When Mg2O(OH)2 (P-3m1) is calculated with DFT-HSE06, the calculated electronic band gap is 5.82 eV.

We ran r²SCAN+D4 on ikunolite (Bi4S3) and found that its shear modulus G is 15 GPa and its Young modulus is 38 GPa.

We ran DFT-r2SCAN on Hf3ZrN (Pm) and found that its shear modulus G is 80 GPa and its Young modulus is 200 GPa.

We ran r²SCAN+rVV10 on Li1 Mg1 O4 Sb1 (Imma) (no spin) and found that its mean atomic volume is 11.2 Å³ per atom.

When Zr9Mo4Ni (P63/mmc) is calculated with PBEsol+DMFT at 600 K with a fixed double counting, paramagnetic, the PM-state E_gap (DMFT) is 0.0 eV, the DMFT mass enhancement 1/Z is 1.04, the coefficient of the T-linear electronic heat capacity per formula unit in DMFT is 28.8 mJ/(mol K²), the instantaneous local moment (DFT+DMFT) is 1.779 μ_B and the DMFT local moment m_loc on long timescales is 0.07 μ_B.

We ran DFT-r2SCAN on the (210) surface of Co1 Sn1 (P213) and found that its work function φ is 4.31 eV.

We ran DFT-HSE06 on Lu2 O7 V2 (C2/m) and found that its calculated electronic band gap is 1.19 eV.

When B3 Fe1 Pd10 (Fm-3m) is calculated with DFT-r2SCAN, the magnetic moment is 0.00 μB per atom.

When As1 Cd1 P1 Si1 (I212121) is calculated with DFT-r2SCAN, the heat of formation is -0.24 eV atom⁻¹.

When PrMnRhSi2 (I-4m2) is calculated with DFT-r2SCAN, the heat of formation is -0.89 eV atom⁻¹.

When Cd2 Hg2 Te5 Zn1 (C2) is calculated with DFT-HSE06, the calculated minimum direct band gap is 1.00 eV.

When Bi4 Mn3 O12 Sc1 (C2) is calculated with DFT-HSE06, the heat of formation is -1.70 eV atom⁻¹.